First-principles data

Within r2SCAN on r2SCAN+rVV10 geometries, a surface Si atom (bonded to O and 2 C, and to O of the adsorbate; 1.2 Å below the adsorbate-free surface's top heavy atom) beside reacted CF3COOH (turned into C3H4F3O2 (with CH3 from the slab, on Si)) on a-SiO₂ carrying 2.1 trimethylsilyloxy groups and 2.1 OH per square nanometre (coverage 0.69 per nm²) (remark: one small patch, and a learned potential made the glass; the surface is metastable, as it has a lower form; other products may be lower) is found to have a net Bader charge of the silicon atom in the ground state of 3.01 e and a QTAIM charge of Si in the presence of the core hole, including the hole's charge of 2.57 e.